First-principles data

compound & symmetry & functional & heat of formation [eV per atom] \\
\hline
YScSi & I4/mmm & PET-OMat-S (machine-learned potential) & -0.66 \\